compound	space group	system	functional	remark	result
Si	-	Au–Cr complex (Au(Si)–Cr(i)), most stable configuration of each charge state	hybrid DFT (HSE06)	the spin is unsure	(+1/0) donor level above the valence band 0.25 eV; pressure dependence of the (+1/0) level above EV, d(ET − EV)/dP -5 meV/GPa; d[EC − ε(+1/0)]/dP -12 meV/GPa
Ti diffusion along the Σ11 (332)[1-10] symmetric tilt grain boundary in bcc Mo	-	-	DFT (r2SCAN)	this method missed its lab check	migration energy of the Ti–vacancy pair on Mo sites along [1-10] 1.89 eV; migration energy of the Ti–vacancy pair on Mo sites along [11-3] 1.53 eV; titanium interstitial or interstitialcy migration barrier in the [1-10] direction 1.05 eV; titanium interstitial or interstitialcy migration barrier in the [11-3] direction 0.65 eV
polar orthorhombic (Pca21) HfO2 with Be on 3.12% of the cation sites and compensating vacancies on 1.56% of the O sites	-	(111) film at 0% biaxial strain, one quasi-random Hf31BeO63 cell, uniform polarization reversal through the tetragonal structure	DFT-LDA	the same calculation in r2SCAN+rVV10 missed its lab check; the tetragonal structure is distorted; real films switch at far lower fields	intrinsic coercive field from the maximum slope of the switching path, forward 14.8 MV/cm; intrinsic coercive field for backward switching, from the steepest slope of the energy path 12.8 MV/cm
a-Ga-Zn-O (Ga:Zn = 1:2) containing an F_i defect	-	site where it relaxes to a fluoride ion in the -1 charge state, d(F–Zn) = 2.00, 2.15, 2.24 Å, EF = EC, μ_F = ½E(F2)	HSE06 (relaxed in HSE06)	a learned potential made the glass; not checked against measurements; one site in one model	E_form, charge state -1 -4.03 eV
single Mg atom adsorbed on the distorted bare (100) surface of cubic TaN	-	-	transition-state theory on RPBE with rev-vdW-DF2's prefactor	the same calculation in r2SCAN+rVV10 missed its lab check on barriers; a soft, vacancy-free slab, unlike the real crystal	hopping rate per path in the easiest direction at 25 °C 7.1e+07 s⁻¹; hopping rate per path in the easiest direction at 100 °C 6.3e+08 s⁻¹; hopping rate per path in the easiest direction at 250 °C 7.7e+09 s⁻¹; hopping rate per path in the easiest direction at 400 °C 3.1e+10 s⁻¹
monoclinic (P21/c) HfO2 with Ba on 6.25% of the cation sites and compensating vacancies on 3.12% of the O sites	-	clamped to the polar phase's (111) plane at 0% biaxial strain, in its own lowest orientation, one quasi-random Hf30Ba2O62 cell	r2SCAN+rVV10	the monoclinic phase is strongly distorted	average AIM (Bader) charge of Ba 1.55 e; average AIM (Bader) charge of Hf 2.72 e; average AIM (Bader) charge of O -1.36 e
gaseous YCl2(OtBu)	-	name: (tert-butoxo)dichloroyttrium	r2SCAN-D4//ωB97X-D3(BJ)	not checked against measurements	vertical IP 9.45 eV; adiabatic ionization potential 8.97 eV; VEA 1.06 eV; adiabatic EA 1.17 eV; anion vertical detachment energy 1.34 eV
amorphous Ga-Zn-O with Ga:Zn = 5:1	-	Ga atom (bonded to 4 O; 3.54 Å from the defect) at an O vacancy with one H 2.1 Å away (charge -1; as H on metal; the missing O was bonded to 3 Ga; the metals nearest to the vacant site are Ga at 1.5 Å, Ga at 1.7 Å, Ga at 2.5 Å, Ga at 3.5 Å and Zn at 3.5 Å)	LAK on r2SCAN geometries	such values missed their lab check; a learned potential made the glass; metals trap two of the electrons	C_Q (e²qQ/h) of ⁷¹Ga -13.0 MHz
monoclinic HfO2(-111), initially bare, with 0.8 HF per nm² added	-	recoil ejection of HfF from the surface, 16.88 eV recoil along the outward surface normal applied to HfF as a unit, bridging ligands included, 6 Hf-O and 1 F-Hf surface bonds, Hf 1.71 Å beneath the topmost atom, 1.31 nm² supercell, T = 0 K, single MD trajectory	r2SCAN molecular dynamics	may be off, as the trajectory didn't conserve energy well	increase in potential energy at t = 162.01 fs 11.06 eV; increase in potential energy at t = 229.96 fs 12.10 eV; increase in potential energy at t = 333.13 fs 13.03 eV
substitutional Zr replacing one N atom at a depth of 2.1 Å beneath the TiN(100) surface	-	structural relaxation displaces zirconium from the site	RPBE on rescaled rev-vdW-DF2 geometries	the same calculation in rev-vdW-DF2 missed its lab check on pure metals; metastable, as a structure with a displaced host atom lies over 1 eV lower	substitution energy of Zr for N, Zr from solid Zr, N returned to gaseous NH3 minus 3/2 H2 10.62 eV; ΔE_seg (this site minus the equivalent site at 4.3 Å depth) 0.44 eV
surface step CH3NH* → CH3* + NH* on aluminum/copper-terminated θ-CuAl2(101)	-	-	harmonic transition-state theory on RPBE//rev-vdW-DF2	-	log10 kf(200 °C) in s⁻¹ -7.1; log10 kf(300 °C) in s⁻¹ -3.4; log10 kf(400 °C) in s⁻¹ -0.8; log10 of the reverse rate constant in s⁻¹ at 300 °C, per site at unit coverages -7.8
zinc-blende InAs	F-43m	H on As's site, neutral, H relaxed off the site, like an interstitial beside a vacancy	DFT (PBEsol)	from a small supercell, whose images affect the defect strongly; the host's gap nearly or wholly closes in this functional; rough, as a distortion around the defect is nearly unstable	on-site spring constant k_min of hydrogen in the most compliant direction 0.9 eV/Å²; on-site force constant of H along the intermediate principal axis 1.2 eV/Å²; largest eigenvalue of the on-site force-constant matrix of H 3.4 eV/Å²
α-cristobalite SiO2(101) with 4.9 single silanols per nm²	-	band of the antisymmetric Si-C stretch of CH3 bonded to Si (mixed with the rock of CH3 bonded to Si; skeletal bend at Si bonded to two C and two O; one mode per cell) at the reacting site after the step O-H* + SiMe3(OMe) → O-SiMe2(OMe)* + CH4, 1.6 nm² cell	DFT (PBEsol)	the product may have lower forms	average length of the bonds undergoing the stretching vibration 1.850 Å
tetragonal magnesium fluoride MgF2	P42/mnm, tetragonal	rutile-type, [100] uniaxial tension, all other stress components relaxed	DFT (r2SCAN)	-	strain perpendicular to both the pulling direction and [010] at 1% axial extension -0.1 %; strain perpendicular to both the pulling direction and [010] at 2.5% axial extension -0.3 %; strain perpendicular to both the pulling direction and [010] at 5% axial extension -0.6 %; strain perpendicular to both the pulling direction and [010] at 7.5% axial extension -0.9 %; strain perpendicular to both the pulling direction and [010] at 10% axial extension -1.2 %; strain perpendicular to both the pulling direction and [010] at 12.5% axial extension -1.4 %
amorphous Ga-Zn oxide (Ga:Zn = 1:1)	-	Zn atom (bonded to 4 O at 1.93 to 2.03 Å), defect-free, quenched sample 6	DFT (r2SCAN)	such values missed their lab check; a learned potential made the glass	nuclear quadrupole coupling constant C_Q of ⁶⁷Zn 25.3 MHz; EFG asymmetry parameter η 0.83
HfZrO4	Pc	F on O's site next to F on O's site, polar orthorhombic phase, Hf and Zr in alternate (001) planes, charge -1, spin 1/2, on the O site with 1 Hf and 2 Zr at a mean 2.11 Å and the O site with 1 Hf and 2 Zr at a mean 2.11 Å, about C1 symmetry, nucleus: Hf with 7 O at 2.04 to 2.26 Å, 5.79 Å from the atom with the most spin	DD-PBE0 on HSE06 geometries	hardly checked against measurements for such a metal; this charge is never the stable one; the isotropic part lacks core polarization	¹⁷⁷Hf isotropic hyperfine parameter a_iso 18.7 MHz; ¹⁷⁷Hf anisotropic hyperfine parameter b (A∥ = a + 2b) 0.50 MHz
the reaction (Cp)* → cyclo[CCHCHCHCH]* + H* on Si-terminated hexagonal MoSi2(10-11)	-	-	rev-vdW-DF2	this method missed its lab check	energy barrier for the surface reaction from the adsorbed initial state 1.22 eV
monoclinic ZrO2	P21/c	Ge on Zr's site next to Ti on Zr's site, charge +1, spin 1/2, about C1 symmetry, nucleus: Ti with 7 O at 1.84 to 2.44 Å, part of the defect, 2.02 Å from the atom with the most spin	hybrid DFT (HSE06)	transition-metal guests' couplings missed their lab check; a lower, rearranged state exists	smallest-magnitude principal value of the ⁴⁷Ti hyperfine tensor 3.62 MHz; intermediate-magnitude principal value of the ⁴⁷Ti hyperfine tensor 4.28 MHz; principal value of A(⁴⁷Ti) with the largest magnitude 4.87 MHz; core-polarization contribution to the ⁴⁷Ti isotropic hyperfine coupling -1.66 MHz
a-Al2O3/a-InGa3Zn2O8 stack	-	O vacancy (charge 0; 0.2 Å into the amorphous InGa3Zn2O8 from the interface; nearest its centre are Ga at 1.4 Å, Zn at 1.9 Å and O at 2.0 Å) in a stack	PBEsol on HSE06 geometries	atoms' shifts narrowly missed their lab check; one small model of the interface	defect-induced initial-state Ga 2p CLS of a single atom at 1.4 Å from the centre of the defect -0.21 eV; defect-induced initial-state Zn 2p CLS of a single atom at 1.9 Å from the centre of the defect 0.40 eV; defect-induced initial-state O 1s CLS of a single atom at 2.0 Å from the centre of the defect -0.51 eV; defect-induced initial-state Al 2p CLS of a single atom at 2.2 Å from the centre of the defect -0.09 eV; initial-state ΔBE(O 1s) due to the defect (single atom, 3rd highest ΔBE of 3 site types 2.7 Å from defect center) -0.41 eV; initial-state contribution to the defect-induced O 1s binding-energy shift ΔEB of an individual atom 2.7 Å from the defect center (algebraically 2nd highest of 3 distinct shifts at that distance) 0.19 eV
Ge dangling bond back-bonded to three Ge atoms near the Al2O3/Ge(001) interface	-	0.7 Å into the Ge from interface 1, the upper (001) face of Ge against Al2O3, total charge 0, reaction: Ge• + NH3 → Ge-NH2 + H	HSE06 + transition-state theory with a kT/h prefactor	one path at one site in one model; the bonds that change differ from those named; the released atom ends up bonded, not free; a carrier stays in the bands, so the reacting atoms have another charge; not checked against measurements	log10(kf/s⁻¹) with zero-point energy correction at 125 °C -3.1; log10(kf/s⁻¹) with zero-point energy correction at 400 °C 3.6; base-10 logarithm of the reverse rate constant (s⁻¹) including zero-point energy at 125 °C -8.3; base-10 logarithm of the reverse rate constant (s⁻¹) including zero-point energy at 400 °C 0.6
amorphous In-Ga-Zn oxide (In:Ga:Zn = 3:1:1)	-	O atom (bonded to 3 In and 1 Ga; 3.33 Å from the defect) at an O vacancy with one H 4.0 Å away (charge -1; as H on metal; the missing O was bonded to 2 In and 2 Zn; the metals nearest to the vacant site are Ga at 1.6 Å, In at 1.6 Å, Zn at 2.1 Å, Ga at 3.2 Å and Zn at 3.4 Å)	LAK on r2SCAN geometries	such values missed their lab check; a learned potential made the glass; it may ionize in a larger cell; metals trap two of the electrons, and in HSE06 such forms are almost never as stable as charge +1	C_Q(¹⁷O) -2.68 MHz
YAG (Y3Al5O12)	Ia-3d	Ba on Y's site	hybrid DFT (HSE06)	-	nearest-neighbour distance dNN of Ba (neighbour: O), charge +1 2.46 Å; Δr(Ba) from the lattice site, q = +1 0.03 Å; nearest-neighbour distance dNN of Ba (neighbour: O), charge 0 2.44 Å; Δr(Ba) from the lattice site, q = 0 0.05 Å; nearest-neighbour distance dNN of Ba (neighbour: O), charge -1 2.52 Å; Δr(Ba) from the lattice site, q = -1 0.00 Å
molybdenum sulfide MoS2	-	recoiling S atom, 2H, atom with 3 Mo neighbours, 150-atom supercell, 0 K, lattice constants from r2SCAN+rVV10, PKA direction ≈3° from [0001], 47° from the direction to a bonded neighbour, path passing 0.2 Å from the S atom 3.1 Å along it, one MD run with a 32.6 eV PKA	r2SCAN molecular dynamics	-	potential energy relative to the perfect crystal at 4.06 fs 3.01 eV; potential energy relative to the perfect crystal at 5.77 fs 5.96 eV; potential energy relative to the perfect crystal at 8.54 fs 11.16 eV; potential energy relative to the perfect crystal at 11.67 fs 15.29 eV; potential energy relative to the perfect crystal at 18.96 fs 15.60 eV; potential energy relative to the perfect crystal at 26.11 fs 8.82 eV
non-crystalline In–Ga–Zn oxide with [In]:[Ga]:[Zn] = 5:1:3	-	O atom (bonded to 1 Ga and 3 Zn; 2.50 Å from the defect) at interstitial H (charge -1; as a hydroxyl; nearest metals Zn at 2.6 Å, Zn at 2.6 Å, In at 2.6 Å, In at 2.6 Å and Ga at 2.7 Å)	DFT (r2SCAN)	such values missed their lab check; a learned potential made the glass; metals trap two of the electrons, and in HSE06 such forms are almost never as stable as charge +1; includes a lasting rearrangement of the glass	C_Q(¹⁷O) 3.23 MHz; EFG asymmetry parameter η 0.49